Calculated properties

## potassium platinum palladium carbide K4PtPdC4 in P-3m1, trigonal
PET-OMat-S (machine-learned potential) results
remark: without LO-TO splitting
highest optical phonon frequency at Γ: 1814 1/cm

## CdCoO2 in P4/mmm
GGA-PBE results
remark: not the ground state; without LO-TO splitting
highest optical phonon frequency at Γ: 432 1/cm

## Mg2MnFeO6 in P4/mmm
PET-OMat-S (machine-learned potential) results
remark: without LO-TO splitting
highest optical phonon frequency at Γ: 715 1/cm

## intermetallic WNi in P4/mmm, tetragonal, -1.6% isotropic strain within the (001) plane
GGA-PBEsol results
remark: without LO-TO splitting
highest optical phonon frequency at Γ: 240 1/cm